Calculated properties

Within r²SCAN, Li on Zn's site next to Si on Ga's site in InGaZnO4 [P2/m] (Ga and Zn ordered in rows, charge 0, C1 symmetry) is found to have a ⟨d(Si–O)⟩ over 4 O neighbors of the defect Si of 1.659 Å and a net integrated spin magnetization of 0 Bohr magnetons.